Calculated properties

Calculations on the band of the antisymmetric Mo-Cl stretch of Cl bonded to Mo (one mode per cell) at the reacting site after the step O-H* + (O)2MoCl3* → (O)3MoCl2* + HCl (earlier: MoCl5 binds at O-H and loses Cl as HCl, then the grafted group loses Cl as HCl to another O-H) on amorphous SiO2 surface with 4.1 OH groups per nm² (1.5 nm² cell) with r2SCAN+rVV10 (remark: one small patch, and a learned potential made the glass; the product may have lower forms) yield a mean bond length ⟨r⟩ of the stretching bonds of 2.270 Å and a Cartesian interatomic force constant along the bond of 13.5 eV/Å².